Calculated properties

A substitutional Mg impurity at the B site in hexagonal boron nitride (at the measured lattice, charge 0, spin 1/2, about C1 symmetry, nucleus: N with 2 B at 1.42 to 1.43 Å and 1 Mg at 1.99 Å, with the most spin) was studied in r2SCAN on HSE06 geometries (remark: in a test radical the isotropic part was over 25% off the all-electron value), where its isotropic ¹⁴N hfcc equals 60.1 MHz and its ¹⁴N dipolar HFCC A_dip (A∥ = A_iso + 2A_dip) equals 29.4 MHz.
Co on Ti's site in rutile TiO2 [P42/mnm] (net spin 3 μB at charge +2 and 2 μB at charge +1) was studied in HSE (remark: the same atoms are lower as another defect; one charge is never the lowest (negative U); the carrier changes its orbital on the way; depends on the cell's size; the host also self-traps holes; from an extrapolated curve; such barriers missed their lab check, and real ones can be far lower), where its classical hole trapping barrier from configuration-coordinate potential energy curves, defect charge +1 before capture equals 0.08 eV and its Marcus activation energy for hole capture by the defect in charge state +1 equals 0.07 eV.
In–O bond cleavage in In(OH)F(H2O)-OIn(OH)2(H2O) (a cluster model of In2O3) by HF in aqueous solution (3 additional explicit H₂O, etchant at 1 mol L⁻¹, path starting with binding of the new group at the metal center) was studied in r2SCAN-D4/SMD//B3LYP-D4 (remark: this method missed its lab check; includes the metal's uptake of water; the metal may hold too few waters; forms with a further bridge, which can be much lower, were left out), where its Gibbs free energy of the reactant complex relative to the separated reactants at 25 °C equals -90.8 kJ mol⁻¹ and its activation free energy from the separated reactants to the first transition state (In–F bond formation) at 25 °C equals -56.3 kJ mol⁻¹.
Within RPBE//r2SCAN+rVV10, the reaction NH2* + aniline → NHPh* + NH3 (surface group's replacement) on β-Si3N4(0001) terminated with 6.0 NH2 and 6.0 NH groups per nm² (1.50 nm² surface cell) (remark: not checked against measurements) is found to have an energy barrier relative to the adsorbed reactants of 2.57 eV, a TS energy relative to isolated reactants of 2.73 eV, a reverse energy barrier from the product state before desorption of 1.76 eV and an overall activation energy (maximum energy increase from any state to any later state, including desorption) of 2.73 eV.
The recoil ejection of O from the surface of unpassivated a-HfO2 (single trajectory, O bonded to 3 Hf atoms of the slab and 1.21 Å lower than the highest atom, given 11.13 eV of kinetic energy along the outward normal, 1.19 nm² supercell, T = 0 K) was studied in r2SCAN molecular dynamics (remark: a learned potential made the glass), where its perpendicular kinetic energy E_⊥ of O at 59.83 fs equals 0.84 eV and its perpendicular kinetic energy E_⊥ of O at 77.35 fs equals 0.60 eV.
the first transition state in the aqueous cleavage of the Si-O bond of SiF3-OAl(OH)2(H2O) (a cluster model of a silicate of Al) by OH⁻ (3 further explicit waters, etchant at 1 mol/L, associative path; at this point: Si-O forms) was studied in B3LYP-D4/C-PCM, where its silicon–oxygen separation along the bond to the leaving group equals 1.560 Å, its imag. freq. (abs. value) equals 70 1/cm, its forming Si–O bond distance equals 2.599 Å and its entering group–reaction centre–leaving group angle equals 83 °.
near-interfacial V_O defect with one N atom added, a-HfO2 on a-SiO2 (in the amorphous HfO2, 2.7 Å away from interface 1) was studied in HSE (remark: one site in one model; this method missed its lab check), where its thermodynamic transition level ε(+1/-1) relative to the valence band maximum of amorphous HfO2 equals 2.24 eV.
An In atom (with a share of the trapped electrons; neighbours O at 2.17, 2.19, 2.19 and 2.27 Å; nearest metal In at 2.99 Å; 1.89 Å from the defect) at an O vacancy with one H 2.9 Å away (charge -1; as H on metal; the missing O was bonded to 3 In and 1 Zn; the metals nearest to the vacant site are In at 1.9 Å, In at 2.1 Å, Zn at 2.2 Å, In at 2.2 Å and In at 3.6 Å) in amorphous oxide with a metal composition of In:Ga:Zn = 4:1:1 was studied in r²SCAN (remark: a learned potential made the glass; it may ionize in a larger cell; metals trap two of the electrons, and in HSE06 such forms are almost never as stable as charge +1), where its n_s(defect) − n_s(no defect) within the same atom's sphere equals 0.13.